Calculated properties

r²SCAN predicts that Ca4As2ClBr (P2/m) has a mean distance from the Ca site to its 6 nearest neighbours of 3.027 Å.
r²SCAN gives calcium metaplumbate (#12) a mean distance from the Ca site to its 6 nearest neighbours of 2.402 Å.
r²SCAN predicts that Ca$_{6}$SSe$_{3}$Te$_{2}$ (#12) has a mean distance from the Ca site to its 6 nearest neighbours of 3.028 Å.
r²SCAN predicts that Ca$_{4}$Se$_{2}$BrCl$_{3}$ (#8) has a mean distance from the Ca site to its 6 nearest neighbours of 2.880 Å.
HSE predicts that CaP4 (P21/c) has a mean distance from the Ca site to its 6 nearest neighbours of 2.974 Å.
GGA-PBEsol gives WCa$_{2}$O$_{5}$ (#15) a mean distance from the Ca site to its 6 nearest neighbours of 2.386 Å.
r²SCAN predicts that Ca₆STeSe₄ (C2/m) has a mean distance from the Ca site to its 6 nearest neighbours of 2.988 Å.
r²SCAN predicts that Ca$_{4}$BaO$_{5}$ (#12) has a mean distance from the Ca site to its 6 nearest neighbours of 2.447 Å.
HSE gives CaLa2TiO6 (C2/m) a mean distance from the Ca site to its 6 nearest neighbours of 2.282 Å.